V_O–2F complex near the interface of a-Al2O3 on a-SiO2, 1.2 Å into the a-Al2O3 from interface 1
functional: DFT-r2SCAN
remark: one site in one model; includes a wider rearrangement of the stack; not checked against measurements
binding energy, positive = bound, referenced to 2 separate F interstitial atoms 5.1 Å into the amorphous Al2O3, at E_F = E_C(a-Al2O3): -0.12 eV